At the G0W0@ωB97X-D3(BJ)//ωB97X-D3(BJ) level, gaseous CF4 (name: carbon tetrafluoride) (remark: not checked against measurements) shows a BE of occupied level 4 (levels counted from the highest, degeneracies grouped) of 22.1 eV, a BE of occupied level 5 (levels counted from the highest, degeneracies grouped) of 24.9 eV and a BE of occupied level 6 (levels counted from the highest, degeneracies grouped) of 39.2 eV. According to G0W0@ωB97X-D3(BJ)//ωB97X-D3(BJ), gaseous BI (name: boron monoiodide) (remark: not checked against measurements) has a BE of occupied level 4 (levels counted from the highest, degeneracies grouped) of 22.3 eV.